Simulation summary

Q: What does PBEsol give for Ba substituting for Rb in vacancy-ordered double perovskite Rb2SnBr6 (space group Fm-3m) (1 in 8)?
A: The substitution energy is -1.89 eV.

Q: What does PBEsol give for an ordered Ga0.5Al0.5As(11-20) slab (space group R3m, #160) (8.0 Å film)?
A: The calculated band gap is 0.96 eV.

Q: What does PBE+D3(BJ) give for an iodine substitutional on selenium (I_Se) (site 2 of 2) in Ti2VS4Se2 (space group P3m1, #156) (1 in 8)?
A: The density of states within about 0.4 eV of the Fermi level is 0.410 states/eV per atom, the spin polarisation near the Fermi level is 29.82 %, the net spin moment of the cell is 4.316 μB and the largest spin moment on one atom is 1.031 μB.

Task: estimate the LDA result for a (11-20) slab of molybdenum nitride (MoN) (space group P6_3/mmc, #194) (7.1 Å film).
Answer: surface energy 2.91 J/m2

Q: What does r2SCAN give for SiGe3 (space group P-4m2)?
A: The calculated band gap is 0.55 eV.

Q: What does HSE06@PBE give for a (010) slab of tin sulfide (SnS) (space group Pnma, #62) (4.0 Å film)?
A: The calculated band gap is 1.82 eV.
As measured, bulk SnS (Pnma) has a band gap of 1.07 eV.

Task: estimate the r2SCAN+rVV10 result for face-centered cubic Al.
Answer: Poisson's ratio (Hill average) 0.310, longitudinal speed of sound in a polycrystal 7.220 km/s, transverse speed of sound in a polycrystal 3.786 km/s and elastic Debye temperature 502.0 K
In the lab, it shows a Poisson's ratio of 0.33 (fcc), a longitudinal speed of sound of 6300 m/s (typical value), a transverse speed of sound of 3.1 km/s (273 K) and a Debye temperature of 390 K (fcc, 298 K).

Task: estimate the HSE06@PBE result for a 2D sheet of ordered ZrSe0.25S1.75.
Answer: calculated band gap 2.05 eV

Task: estimate the LDA result for ordered LiMg0.5Zn0.25Cd0.25Ag2 (space group P2/m, #10).
Answer: density of states within about 0.4 eV of the Fermi level 0.307 states/eV per atom

Task: estimate the PET-OMat-S (machine-learned potential) result for a neutral nickel-site vacancy (V_Ni) (site 2 of 2) in cobalt nickel silicide (CoNi3Si8) (space group Pmmm, #47) (24-atom cell, from the pure elements).
Answer: defect formation energy 2.48 eV

Q: What does PBE give for a cubic CdSe(110) slab (space group F-43m, #216) (13.2 Å film)?
A: The ionization energy is 5.69 eV.
As measured, CdSe (phase not stated) has an ionisation energy of 6.62 eV (single crystal, (110) face, 1x1 surface).

Task: estimate the PBEsol result for an arsenic substitutional on selenium (As_Se) (site 3 of 3) in a sheet of ordered In0.5Ga0.5Se0.75Te0.25 (8.33% As) (remark: doubtful).
Answer: work function 5.35 eV

Q: What does PBE+D3(BJ) give for a sheet of MoSSe (space group P-3m1) (5 layers)?
A: The cleavage energy is 0.56 J/m2.

Q: What does LDA give for Mg6SeS2Te3 (space group P-62m, #189)?
A: The volume is 21.9 Å³/atom.

Task: estimate the PBE result for a rutile-type SiO2(001) slab (5.4 Å film) (remark: doubtful).
Answer: distance between the film's outermost nuclei 6.141 Å

Q: What does HSE06@PBE give for the (11-20) surface of Cd2ZnTe3 (space group P3m1) (6.8 Å film)?
A: The calculated smallest direct gap is 2.200 eV.